With r2SCAN on r2SCAN+rVV10 geometries, we obtain for a surface N atom (bonded to 2 H and 2 Si; donating 2 H bonds to N; 1.4 Å below the adsorbate-free surface's top heavy atom) beside the adsorbed product of the step N-H* + MoF6 → N-MoF5* + HF on β-Si₃N₄(0001) surface with 6.0 NH₂ and 6.0 NH groups per nm² (areal coverage of 0.67 per square nanometer) (remark: the product may have lower forms) a Bader atomic charge q(N) in the electronic ground state of -1.84 e and a N Bader charge (core-hole state, incl. hole charge) of -1.54 e.

Calculations on a Zn atom (bonded to 4 O; 3.51 Å from the defect) at interstitial H (charge +1; as a hydroxyl; nearest metals Ga at 2.5 Å, Ga at 2.6 Å, In at 2.9 Å, In at 3.3 Å and Zn at 3.5 Å) in amorphous In-Ga-Zn-O (In:Ga:Zn = 1:3:2) with LAK on r2SCAN geometries (remark: such values missed their lab check; a learned potential made the glass) yield a ⁶⁷Zn quadrupole coupling C_Q (eQV_zz/h) of 35.0 MHz.

Calculations on [Mg(C₆H₅O₇)(H₂O)₃]⁻(aq) (octahedral, singlet, ligand bound by 1 alcohol OH and 2 carboxyl O, protonated at coordinated alcohol O; ligand, in any protonation state: citrate) with ωB97M-V/SMD//B3LYP-D4 with no outer waters yield an orbital energy of the HOMO of -9.534 eV, an energy of the lowest unoccupied molecular orbital (which may be diffuse) of 0.547 eV, a continuum solvation free energy ΔG_solv of -507.9 kJ mol⁻¹ and a μ (center-of-mass origin) of 26.08 D.

With r2SCAN on HSE06 geometries, we obtain for the boron–sulfur complex (B_Si–S_Si) in elemental silicon (charge 0, spin 1/2, about C3v symmetry, nucleus: B with 3 Si at 2.02 Å, part of the defect and with the most spin) (remark: probably depends on the cell's size; in a test radical the isotropic part was over 25% off the all-electron value) an a_iso(¹¹B) of 53.2 MHz and a ¹¹B anisotropic hyperfine constant b (A∥ = a + 2b) of 15.2 MHz.